Computed values

When an O atom (bonded to 2 In and 1 Zn; 2.85 Å from the defect) at interstitial H (charge -1; as a hydroxyl; nearest metals In at 2.5 Å, In at 2.5 Å, In at 2.7 Å, Zn at 2.8 Å and Zn at 2.8 Å) in amorphous InGaZnO4 (cooled at 3 K/ps) is calculated with r2SCAN (remark: such values missed their lab check; a learned potential made the glass; it may ionize in a larger cell; metals trap two of the electrons, and in HSE06 such forms are almost never as stable as charge +1; includes a lasting rearrangement of the glass), the ¹⁷O C_Q is 4.73 MHz and the ηQ is 0.46.
When an O atom (bonded to 1 Ga and 2 Zn; 3.16 Å from the defect) at an O vacancy holding one H (charge +1; as H on metal; the missing O was bonded to 3 Ga; nearest metals Ga at 1.8 Å, Ga at 2.0 Å, Ga at 2.3 Å, Zn at 3.2 Å and Ga at 3.3 Å) in gallium zinc oxide (amorphous, 2 Ga per 1 Zn) is calculated with r2SCAN (remark: such values missed their lab check; a learned potential made the glass), the ¹⁷O C_Q is -4.11 MHz and the ηQ is 0.61.
We ran r2SCAN on an O atom (bonded to 2 In and 1 Zn; 3.57 Å from the defect) at an O vacancy holding one H (charge +1; as H on metal; the missing O was bonded to 4 In; nearest metals In at 2.1 Å, In at 2.2 Å, In at 2.6 Å, In at 3.0 Å and In at 3.5 Å) in amorphous In-Zn oxide (In:Zn = 2:1) (remark: such values missed their lab check; a learned potential made the glass) and found that its ¹⁷O C_Q is 5.22 MHz and its ηQ is 0.06.
We ran LAK on r2SCAN geometries on an O atom (bonded to 4 In; 2.79 Å from the defect) at interstitial H (charge +1; as a hydroxyl; nearest metals In at 2.6 Å, In at 2.7 Å, In at 2.7 Å, In at 2.8 Å and In at 3.0 Å) in indium zinc oxide (amorphous, 5 In per 1 Zn) (remark: such values missed their lab check; a learned potential made the glass) and found that its ¹⁷O C_Q is -1.14 MHz.
We ran HSE06 on r2SCAN geometries on an O atom (bonded to 4 In; 3.11 Å from the defect) at interstitial H (charge -1; as a hydroxyl; nearest metals Ga at 2.4 Å, In at 2.6 Å, In at 2.7 Å, In at 2.8 Å and In at 3.2 Å) in amorphous In-Ga-Zn oxide (In:Ga:Zn = 4:1:1) (remark: such values missed their lab check; a learned potential made the glass; metals trap two of the electrons, and in HSE06 such forms are almost never as stable as charge +1; includes a lasting rearrangement of the glass) and found that its ¹⁷O C_Q is 2.65 MHz.
When an O atom (bonded to 4 In; 3.80 Å from the defect) at interstitial H (charge -1; as H on metal; nearest metals In at 1.8 Å, In at 2.2 Å, In at 2.5 Å, In at 3.0 Å and In at 3.1 Å) in indium gallium oxide (amorphous, 3 In per 1 Ga) is calculated with r2SCAN (remark: such values missed their lab check; a learned potential made the glass; usually not the lowest form at this charge), the ¹⁷O C_Q is -1.91 MHz and the ηQ is 0.19.
When an O atom (bonded to 2 In and 1 Zn; to 2 In and 2 Zn without the defect; 1.78 Å from the defect) at interstitial H (charge +1; as a hydroxyl; nearest metals Zn at 2.3 Å, In at 2.5 Å, Zn at 2.6 Å, In at 2.7 Å and Zn at 3.2 Å) in amorphous In-Ga-Zn-O (In:Ga:Zn = 1:1:2) is calculated with HSE06 on r2SCAN geometries (remark: such values missed their lab check; a learned potential made the glass), the ¹⁷O C_Q is 4.27 MHz.
We ran LAK on r2SCAN geometries on an O atom (bonded to 1 In and 3 Zn; 2.96 Å from the defect) at interstitial H (charge -1; as H on metal; nearest metals Zn at 1.7 Å, In at 1.8 Å, Zn at 2.7 Å, Zn at 2.8 Å and Zn at 2.8 Å) in indium zinc oxide (amorphous, 1 In per 1 Zn) (remark: such values missed their lab check; a learned potential made the glass; usually not the lowest form at this charge) and found that its ¹⁷O C_Q is 2.54 MHz.
We ran r2SCAN on an O atom (bonded to 2 In and 1 Ga; 3.38 Å from the defect) at an O vacancy holding one H (charge -1; as H on metal; the missing O was bonded to 2 In and 1 Ga; nearest metals In at 1.8 Å, In at 2.1 Å, Ga at 2.1 Å, In at 3.7 Å and Ga at 3.7 Å) in indium gallium oxide (amorphous, 1 In per 1 Ga) (remark: such values missed their lab check; a learned potential made the glass; metals trap two of the electrons, and in HSE06 such forms are almost never as stable as charge +1) and found that its ¹⁷O C_Q is 4.53 MHz and its ηQ is 0.40.
When an O atom (bonded to 4 In; 3.76 Å from the defect) at an O vacancy holding two H (charge +2; as one H on metal and a hydroxyl; the missing O was bonded to 4 In; nearest metals In at 2.0 Å, In at 2.1 Å, In at 2.7 Å, In at 2.8 Å and In at 3.8 Å) in amorphous-phase In2O3 is calculated with LAK on r2SCAN geometries (remark: such values missed their lab check; a learned potential made the glass), the ¹⁷O C_Q is -2.79 MHz.
When an O atom (bonded to 1 In and 2 Zn; 3.36 Å from the defect) at an O vacancy holding one H (charge +1; as H on metal; the missing O was bonded to 1 In, 1 Ga and 1 Zn; nearest metals Ga at 1.8 Å, In at 2.0 Å, Zn at 2.8 Å, In at 3.4 Å and Zn at 3.7 Å) in amorphous In-Ga-Zn-O (In:Ga:Zn = 5:1:6) is calculated with LAK on r2SCAN geometries (remark: such values missed their lab check; a learned potential made the glass), the ¹⁷O C_Q is 4.44 MHz.
We ran r2SCAN on an O atom (bonded to 2 In and 1 Zn; 3.55 Å from the defect) at an O vacancy holding two H (charge 0; as two H on metals; the missing O was bonded to 1 In, 1 Ga and 2 Zn; nearest metals Ga at 1.9 Å, Zn at 2.1 Å, Zn at 2.1 Å, In at 2.4 Å and Zn at 3.3 Å) in amorphous In-Ga-Zn oxide (In:Ga:Zn = 2:1:3) (remark: such values missed their lab check; a learned potential made the glass; the sign means little, as η is near 1) and found that its ¹⁷O C_Q is 3.90 MHz and its ηQ is 0.94.
When an O atom (bonded to 2 Ga and 1 Zn; to 1 In and 2 Ga without the defect; 2.58 Å from the defect) at an O vacancy (charge +2; the missing O was bonded to 2 Ga and 1 Zn; nearest metals Zn at 2.2 Å, Ga at 2.3 Å, Ga at 2.6 Å, Zn at 3.3 Å and Zn at 3.5 Å) in amorphous In-Ga-Zn-O (In:Ga:Zn = 1:2:1) is calculated with HSE06 on r2SCAN geometries (remark: such values missed their lab check; a learned potential made the glass), the ¹⁷O C_Q is 4.70 MHz.
We ran HSE06 on r2SCAN geometries on an O atom (bonded to 4 Zn; 3.58 Å from the defect) at interstitial H (charge -1; as a hydroxyl; nearest metals Ga at 2.4 Å, Zn at 2.5 Å, Zn at 2.6 Å, Zn at 2.7 Å and Ga at 2.9 Å) in amorphous In-Ga-Zn-O (In:Ga:Zn = 1:3:6) (remark: such values missed their lab check; a learned potential made the glass; metals trap two of the electrons, and in HSE06 such forms are almost never as stable as charge +1; includes a lasting rearrangement of the glass) and found that its ¹⁷O C_Q is 0.72 MHz.
We ran r2SCAN with semicore states on an O atom (bonded to 1 In and 2 Ga at 1.86 to 2.11 Å) in amorphous In-Ga-Zn-O (In:Ga:Zn = 3:1:2) (quenched structure 1, no defects) (remark: such values missed their lab check; a learned potential made the glass) and found that its ¹⁷O C_Q is 5.40 MHz.
When an O atom (bonded to 3 In and 1 Zn; to 2 In and 1 Zn without the defect; 2.78 Å from the defect) at interstitial H (charge -1; as H on metal; nearest metals Zn at 1.7 Å, In at 1.9 Å, In at 2.6 Å, Zn at 2.7 Å and In at 3.0 Å) in amorphous In-Ga-Zn-O (In:Ga:Zn = 2:1:1) is calculated with r2SCAN (remark: such values missed their lab check; a learned potential made the glass; usually not the lowest form at this charge), the ¹⁷O C_Q is 3.52 MHz and the ηQ is 0.24.
We ran r2SCAN on an O atom (bonded to 1 In and 3 Zn; 3.26 Å from the defect) at an O vacancy (charge 0; the missing O was bonded to 1 In, 1 Ga and 1 Zn; nearest metals Ga at 1.4 Å, In at 1.8 Å, Zn at 2.5 Å, In at 3.5 Å and In at 3.5 Å) in amorphous In-Ga-Zn oxide (In:Ga:Zn = 1:1:4) (remark: such values missed their lab check; a learned potential made the glass; the sign means little, as η is near 1) and found that its ¹⁷O C_Q is 1.45 MHz and its ηQ is 0.99.
We ran LAK on r2SCAN geometries on an O atom (bonded to 1 In, 1 Ga and 1 Zn; 2.50 Å from the defect) at interstitial H (charge -1; as H on metal; nearest metals In at 1.8 Å, Zn at 2.0 Å, In at 2.8 Å, Ga at 2.9 Å and Zn at 3.2 Å) in amorphous In-Ga-Zn-O (In:Ga:Zn = 1:3:2) (remark: such values missed their lab check; a learned potential made the glass; usually not the lowest form at this charge) and found that its ¹⁷O C_Q is 5.16 MHz.
When an O atom (bonded to 4 In; 3.74 Å from the defect) at an O vacancy holding one H (charge -1; as H on metal; the missing O was bonded to 1 In, 1 Ga and 2 Zn; nearest metals In at 1.4 Å, In at 2.1 Å, In at 2.1 Å, Zn at 3.0 Å and Ga at 3.4 Å) in amorphous In-Ga-Zn-O (In:Ga:Zn = 4:2:3) is calculated with LAK on r2SCAN geometries (remark: such values missed their lab check; a learned potential made the glass; metals trap two of the electrons, and in HSE06 such forms are almost never as stable as charge +1), the ¹⁷O C_Q is 1.71 MHz.
When an O atom (bonded to 5 Zn at 2.04 to 2.13 Å) in amorphous In-Zn oxide (In:Zn = 1:5) (defect-free, quenched sample 1) is calculated with r2SCAN (remark: such values missed their lab check; a learned potential made the glass), the ¹⁷O C_Q is 1.35 MHz and the ηQ is 0.20.
When an O atom (bonded to 2 In and 2 Zn; 3.30 Å from the defect) at an O vacancy holding one H (charge -1; as H on metal; the missing O was bonded to 2 In and 2 Zn; nearest metals In at 2.2 Å, In at 2.2 Å, Zn at 2.5 Å, Zn at 2.9 Å and Zn at 3.0 Å) in amorphous In-Ga-Zn oxide (In:Ga:Zn = 2:1:2) is calculated with LAK on r2SCAN geometries (remark: such values missed their lab check; a learned potential made the glass; it may ionize in a larger cell; metals trap two of the electrons, and in HSE06 such forms are almost never as stable as charge +1; includes a lasting rearrangement of the glass), the ¹⁷O C_Q is 2.14 MHz.
We ran r2SCAN on an O atom (bonded to 3 Ga; 2.71 Å from the defect) at an O vacancy (charge 0; the missing O was bonded to 3 Ga; nearest metals Ga at 1.5 Å, Ga at 1.7 Å, Ga at 2.7 Å, Zn at 3.1 Å and Zn at 3.2 Å) in gallium zinc oxide (amorphous, 1 Ga per 1 Zn) (remark: such values missed their lab check; a learned potential made the glass) and found that its ¹⁷O C_Q is 4.64 MHz and its ηQ is 0.42.
We ran r2SCAN with semicore states on an O atom (bonded to 1 In, 2 Ga and 1 Zn at 1.87 to 2.17 Å) in amorphous In-Ga-Zn-O (In:Ga:Zn = 2:2:1) (quenched structure 5, no defects) (remark: such values missed their lab check; a learned potential made the glass) and found that its ¹⁷O C_Q is 2.63 MHz.
We ran LAK on r2SCAN geometries on an O atom (bonded to 2 Ga and 1 Zn at 1.83 to 2.07 Å) in amorphous Ga-Zn oxide (Ga:Zn = 5:1) (defect-free, quenched sample 2) (remark: such values missed their lab check; a learned potential made the glass) and found that its ¹⁷O C_Q is 4.75 MHz.